Computed values

With r2SCAN+U+rVV10, we obtain for CuSiO3 (Pmma) a bulk modulus of 64 GPa.
With r2SCAN, we obtain for Y15Ge32 (No. 150) a calculated band gap of 0.00 eV.
Calculations on Zr2AgZn (No. 225) with r2SCAN yield an energy of formation of -0.11 eV/atom.
Calculations on the (01-12) face of Rb2PrTe2Br (No. 164) (against: GaAs) with band alignment (HSE06, as a correction to r2SCAN+rVV10) (remark: 4f levels left out) yield a barrier for electrons from GaAs by HSE06 at the most stable face of 1.25 eV, a barrier for holes from GaAs by HSE06 at the most stable face of -0.52 eV and a limiting barrier from GaAs by HSE06 of -0.52 eV.